First-principles data

formula, functional, remark, dissociation energy at 0 K [eV]
gas-phase bond fission of HOI yielding IO + H, r2SCAN-D4//ωB97X-D3(BJ), not checked against measurements, 3.88